At the DFT (r2SCAN) level, Pt2NiAl (P4/mmm) shows a density of states within about 0.2 eV of the Fermi energy of 0.857 states/eV per atom and an average electron speed at the Fermi level of 2.983 10⁵ m/s. At the hybrid DFT (HSE06) level, TiNb2Ga (P4_2/mmc, No. 131) shows a density of states within about 0.2 eV of the Fermi energy of 0.867 states/eV per atom. At the GAM level, InGa (Cmcm, No. 63) (remark: doubtful: it relaxed to a cell whose proportions differ from the given one's by over 8%) shows a density of states within about 0.2 eV of the Fermi energy of 0.455 states/eV per atom and an average electron speed at the Fermi level of 11.41 10⁵ m/s. At the optB88-vdW level, SnTi2Se6 (C2/m, No. 12) shows a density of states within about 0.2 eV of the Fermi energy of 0.268 states/eV per atom. According to TM, Sn5Si2C (P3m1, No. 156) (under 8 GPa) has a density of states within about 0.2 eV of the Fermi energy of 0.293 states/eV per atom. At the TM level, Sr2Ir2AlSi (P4mm) (-1.5% biaxial strain in the (001) plane) shows a density of states within about 0.2 eV of the Fermi energy of 0.554 states/eV per atom, an energy relative to the unstrained structure of 6.481 meV/atom and an average in-plane stress (σxx + σyy)/2 (tensile > 0) of -2.894 GPa. At the TM level, Mo2Ru4AgAl (R-3m, No. 166) (uniaxially strained by -1.2% along [0001]) shows a density of states within about 0.2 eV of the Fermi energy of 0.328 states/eV per atom, an energy relative to the unstrained structure of 2.294 meV/atom and an axial stress under uniaxial loading (tensile positive) of -4.147 GPa. At the AM05 level, CrB-type NbB (Cmcm) (+1.6% biaxial strain in the (001) plane, other dimensions held) shows a density of states within about 0.2 eV of the Fermi energy of 0.248 states/eV per atom, an average electron speed at the Fermi level of 5.825 10⁵ m/s, an energy relative to the unstrained structure of 11.38 meV/atom and an average in-plane stress (σxx + σyy)/2 (tensile > 0) of 10.04 GPa. According to vdW-DF, CaZnSn (F-43m) has a density of states within about 0.2 eV of the Fermi energy of 0.114 states/eV per atom, an intraband plasma frequency ωp (isotropic average) of 1.834 eV and a direction-averaged ρλ of 77.37 10⁻¹⁶ Ω m². At the HSE03 level, LaLiAuAg (R3m) shows a density of states within about 0.2 eV of the Fermi energy of 0.755 states/eV per atom and an average electron speed at the Fermi level of 3.094 10⁵ m/s. At the OFR2 level, Mg6InAl (Amm2, No. 38) (remark: doubtful) shows a density of states within about 0.2 eV of the Fermi energy of 0.476 states/eV per atom. At the WC level, YNi2Ga (P6_3/mmc, No. 194) shows a density of states within about 0.2 eV of the Fermi energy of 0.583 states/eV per atom. At the AM05 level, Ti2W3CN4 (P3m1, No. 156) shows a density of states within about 0.2 eV of the Fermi energy of 0.405 states/eV per atom. According to DFT (LDA), Ti2Se (P6_3/mmc, No. 194) has a density of states within about 0.2 eV of the Fermi energy of 0.606 states/eV per atom. At the rSCAN level, Y4AgZn (P4/mmm) shows a density of states within about 0.2 eV of the Fermi energy of 1.304 states/eV per atom. According to DFT (r2SCAN), Fe3PbGe2 (P-6m2) (on the lattice of Fe3Sn2Pb) has a density of states within about 0.2 eV of the Fermi energy of 0.609 states/eV per atom, a spin polarization ratio near the Fermi energy of -22.43 % and a highest spin moment of any atom of 2.912 μB. According to r²SCAN+SOC, W5Au (Cmmm, No. 65) has a density of states within about 0.2 eV of the Fermi energy of 0.495 states/eV per atom. At the DFT-PBEsol level, TiNbAgAl5 (P4/mmm) (on the lattice of TiNbCuAl5) shows a density of states within about 0.2 eV of the Fermi energy of 0.756 states/eV per atom. At the OFR2 level, Hf2W3 (R-3m, No. 166) (keeping the Ti2W3 lattice) shows a density of states within about 0.2 eV of the Fermi energy of 0.805 states/eV per atom. At the DFT-PBEsol level, Lu2Mn3NiGe4 (C222, No. 21) shows a density of states within about 0.2 eV of the Fermi energy of 0.584 states/eV per atom, a spin polarization ratio near the Fermi energy of 0.69 % and a highest spin moment of any atom of 2.183 μB. At the MS-B86bl level, HfV2WN4 (Pmm2, No. 25) shows a density of states within about 0.2 eV of the Fermi energy of 0.334 states/eV per atom. According to WC, Ir2PtNi (I-4m2, No. 119) (under biaxial strain of +1.5% in the (001) plane) has a density of states within about 0.2 eV of the Fermi energy of 1.217 states/eV per atom and an average electron speed at the Fermi level of 3.288 10⁵ m/s. According to DFT (r2SCAN), CaPt2GaSi (I4mm, No. 107) has a density of states within about 0.2 eV of the Fermi energy of 0.518 states/eV per atom, an intraband plasma frequency ωp (isotropic average) of 4.936 eV, a free-carrier plasma energy in the ab plane of 5.060 eV, an unscreened plasma frequency along c of 4.677 eV, a direction-averaged ρλ of 11.98 10⁻¹⁶ Ω m² and a resistivity–mean free path product in the basal plane of 10.36 10⁻¹⁶ Ω m². At the r²SCAN+D3(BJ) level, Ta2Hf3VC3 (P3m1, No. 156) shows a density of states within about 0.2 eV of the Fermi energy of 0.679 states/eV per atom. According to HSE12, W2GaC (P6_3/mmc, No. 194) (under 4.5 GPa) has a density of states within about 0.2 eV of the Fermi energy of 0.370 states/eV per atom. According to r²SCAN+SOC, Ta2Nb2CN (P3m1, No. 156) (under biaxial strain of -1% in the (0001) plane) has a density of states within about 0.2 eV of the Fermi energy of 0.388 states/eV per atom, an energy relative to the unstrained structure of 4.095 meV/atom and an average in-plane stress (σxx + σyy)/2 (tensile > 0) of -4.859 GPa. According to hybrid DFT (HSE06), Zr2AlC (R-3m, No. 166) has a density of states within about 0.2 eV of the Fermi energy of 0.263 states/eV per atom and an average electron speed at the Fermi level of 6.413 10⁵ m/s. At the hybrid DFT (HSE06) level, HfRu2Sb2 (I4/mmm) shows a density of states within about 0.2 eV of the Fermi energy of 0.360 states/eV per atom. According to MS-PBEl, Nb2TiMo (Cmm2) has a density of states within about 0.2 eV of the Fermi energy of 1.288 states/eV per atom and an average electron speed at the Fermi level of 3.412 10⁵ m/s. According to r²SCAN-L, Ru2IrSi3 (P4/mmm, No. 123) has a density of states within about 0.2 eV of the Fermi energy of 0.537 states/eV per atom. At the TM level, SrBaCu2As2 (P-3m1) shows a density of states within about 0.2 eV of the Fermi energy of 0.163 states/eV per atom. According to DFT-PBEsol, K2ScRuO6 (Amm2, No. 38) (remark: doubtful: the run may have ended in a false, metastable or unconverged electronic or spin state) has a density of states within about 0.2 eV of the Fermi energy of 0.479 states/eV per atom, a spin polarization ratio near the Fermi energy of 19.07 % and a highest spin moment of any atom of 0.283 μB.